First-principles data

* GdCrTeO6 (P-31c): r2SCAN+U net magnetic moment μ 0.00 μ_B/atom